compound & symmetry & case & functional & remark & energy of formation [eV] \\
\hline
Nb6VPt & #139 & point defect Vac_Pt[0], 32-atom cell, from the pure elements & DFT (PBEsol) & - & 4.1 \\
Ti4N & #65 & point defect V_Ti[0] (15-fold site), 30-atom cell, Ti-rich & AM05 & doubtful: it includes the strain energy of another functional's geometry & 4.1 \\
BaSr2Cu & #160 & point defect V_Cu[0], 28-atom cell, from the pure elements & DFT (PBEsol) & - & -0.5 \\
La5Ga2Sn & #140 & point defect Sn_Ga[0], 32-atom cell, from the pure elements & HSE06 hybrid DFT & doubtful: it includes the strain energy of another functional's geometry & -0.6 \\
Ga3Al3PAs5 & #1 & point defect V_Ga[0] (site 2 of 3), 24-atom cell, from the pure elements & SCAN & doubtful: it includes the strain energy of another functional's geometry & 3.5 \\
Hf2TaNbO8 & #35 & point defect V_Hf[0] (site 2 of 2), 24-atom cell, from the pure elements & r2SCAN meta-GGA & doubtful & 2.4 \\
CaLaAuCu & #216 & point defect La_Au[0], 32-atom cell, from the pure elements & r2SCAN meta-GGA & - & 3.1 \\
RuNi2Cu & #187 & point defect V_Ru[0], 36-atom cell, from the pure elements & r2SCAN meta-GGA & doubtful & 1.2 \\
W2TiMoTe8 & #25 & point defect V_W[0] (site 1 of 2), 24-atom cell, from the pure elements & HSE06 hybrid DFT & doubtful: it includes the strain energy of another functional's geometry & 3.1 \\
SrRhF6 & #166 & point defect V_F[0], 24-atom cell, from the pure elements & r2SCAN meta-GGA & doubtful: the reference from which the result counts may be unsound & 2.8 \\
Ga8TeSe5S2 & P1 & neutral Te-on-Ga antisite (site 6 of 8), 32-atom cell, from the pure elements & r2SCAN+D4 & doubtful: it includes the strain energy of another functional's geometry & 2.9 \\
CdZn2STe2 & C222 & neutral Cu interstitial, 24-atom cell, from the pure elements & r2SCAN meta-GGA & - & 1.2 \\
Sr2Au4AgZn3 & P-4m2 & neutral Au vacancy (site 3 of 3), 30-atom cell, from the pure elements & SevenNet-l3i5 (machine-learned potential) & - & 1.0 \\
YAgSnTe3 & P21/m & neutral Y-on-Ag antisite, 24-atom cell, from the pure elements & r2SCAN meta-GGA & - & -1.2 \\
Sn4S5Te3 & #156 & point defect S_i[0], 36-atom cell, from the pure elements & HSE06+D3(BJ) & doubtful: it includes the strain energy of another functional's geometry & 0.0 \\
PtCu2Al & P4/mmm & neutral Al vacancy, 32-atom cell, from the pure elements & DFT (PBEsol) & - & 1.9 \\
Mn6CoPt & #123 & point defect Pt_Co[0], 32-atom cell, from the pure elements & MACE-MPA-0 (machine-learned potential) & - & -0.3 \\
In6GaSb7 & #1 & point defect Sb_In[0] (site 6 of 6), 28-atom cell, from the pure elements & DFT-LDA & doubtful: it includes the strain energy of another functional's geometry & 1.4 \\
Ga2TeS & - & point defect V_Ga[0] (next to 1 Ga and 3 S) in a sheet, 48-atom cell, from the pure elements & r2SCAN+SOC & doubtful: it includes the strain energy of another functional's geometry & 2.7 \\
CoAl5 & #140 & point defect V_Al[0] (9-fold site), 24-atom cell, Al-rich & r2SCAN+rVV10 & - & 1.2 \\
IrRhIn2 & P4/mmm & neutral Rh-on-In antisite, 32-atom cell, from the pure elements & DFT (PBEsol) & - & 1.4 \\
Ti4CoPt3Si4 & #6 & point defect V_Ti[0] (next to 1 Co, 5 Pt, 5 Si and 4 Ti), 24-atom cell, from the pure elements & BEEF-vdW & doubtful: it includes the strain energy of another functional's geometry & 3.2 \\
Ga4AsSb3 & P-4m2 & neutral As vacancy, 32-atom cell, from the pure elements & r2SCAN+D3(BJ) & - & 3.4 \\
CaPdGa11 & #2 & point defect V_Ga[0] (10-fold site), 26-atom cell, from the pure elements & DFT (PBEsol) & doubtful & 0.0 \\
HfMn8Al3 & #156 & point defect Hf_Al[0] (next to 3 Al, 1 Hf and 12 Mn), 36-atom cell, from the pure elements & DFT (PBEsol) & - & -0.4 \\
TaNb5As2P4 & #8 & point defect V_As[0] (site 2 of 2), 36-atom cell, from the pure elements & PET-MAD-S 1.6 (machine-learned potential) & - & 3.7 \\
Fe3Al5 & #123 & point defect V_Fe[0] (site 1 of 2), 32-atom cell, Al-rich & r2SCAN meta-GGA & doubtful & 1.0 \\
TaSi7C8 & Cm & neutral Si-on-C antisite (site 2 of 8), 32-atom cell, from the pure elements & WC & doubtful: it includes the strain energy of another functional's geometry & 3.9 \\
MgCdZnO3 & #186 & point defect V_O[0] (next to 1 Mg and 3 Zn), 48-atom cell, from the pure elements & r2SCAN+D3(BJ) & - & 4.9 \\
LaIr6Sn4 & P-6m2 & neutral Sn vacancy (6-fold site), 33-atom cell, from the pure elements & DFT (PBEsol) & - & 3.4 \\
Sn2Si9C & #156 & point defect V_Si[0] (site 1 of 9), 36-atom cell, from the pure elements & OFR2 & doubtful: it includes the strain energy of another functional's geometry & 1.1 \\
ScIn3Al4N8 & C2 & neutral In vacancy (site 1 of 2), 32-atom cell, from the pure elements & DFT (PBEsol) & doubtful: the cell, or its vacuum, may be too small for this result & 5.3 \\